First-principles data

PbFCl-type samarium oxide chloride, (001) surface, top layer Cl, then Sm, from the bulk band edges by HSE (remark: 4f levels left out) => electron affinity (EA) 2.05 eV
CdIn4P4S (space group No. 160), (01-120) surface, top layer CdIn4P4S, then CdIn4P4S, from the bulk band edges by HSE => electron affinity (EA) 4.21 eV
ZnSnAsP (space group No. 24), (001) surface, top layer a half layer of As, then Sn, from the bulk band edges by HSE => electron affinity (EA) 4.20 eV
SrAs2O4 (space group No. 5), (40-1) surface, top layer As, then O, O, O, As, Sr, O and As, from the bulk band edges by HSE => electron affinity (EA) 1.62 eV
MFM-300(In) (C16H8In2O10), (100) surface, top layer H (out of In2H), then a half layer of H2O4, 2 O, 2 In (out of In2H) and 2 C, from the bulk band edges by r2SCAN+rVV10 => electron affinity (EA) 3.01 eV
KScO2 (space group R-3m), (0001) surface, ending in half a plane of K over O, from the bulk band edges by r²SCAN (remark: The ionisation energy lies outside the usual range, so it may be wrong; The electron affinity lies outside the usual range, so it may be wrong) => electron affinity (EA) -3.09 eV
ordered CuAlTe0.5Se1.5 (space group No. 5), (110) surface, top layer Te, then Al, from the bulk band edges by r²SCAN => electron affinity (EA) 3.84 eV
tin(II) oxide (space group No. 31), (120) surface, top layer O, then Sn, from the bulk band edges by r2SCAN+rVV10 => electron affinity (EA) 3.40 eV [measured: SnO (P4/nmm): electron affinity = 3.8 eV (printed film about 4 nm thick, UPS)]